Calculations on a Va_Ga center in InGaZnO₄ (IGZO) (P2/m) (Ga and Zn ordered in rows, charge 0, spin 1/2, about C1 symmetry, nucleus: In with 6 O at 2.15 to 2.22 Å, 3.88 Å from the atom with the most spin) with PBEsol on HSE06 geometries (remark: the state is in doubt) yield a quadrupole coupling eQVzz/h of ¹¹⁵In of 187 MHz and a net spin on the atom (in its Voronoi cell) of 0.000 electrons.